Simulation summary

Q: What does r2SCAN+rVV10 give for a wurtzite AlN(0001) capacitor with shorted RuAl(110) electrodes (8 cation planes thick, CsCl-type RuAl strained to fit the film, abrupt single-domain model, polarized from bottom to top, with one N moved from the film's outermost layer into the electrode at the top interface, one per 83 Å², neutral cell) (remark: not checked against measurements; the electrode is strained by up to 6.2%; an electrode reconstructed)?
A: The distance from the emptied site to the nearest Ru (after relaxation) is 2.40 Å, the distance from the emptied site to the nearest Al (after relaxation) is 1.99 Å, the distance from the moved N to the nearest Ru (after relaxation) is 2.03 Å and the distance from the moved N to the nearest Al (after relaxation) is 1.88 Å.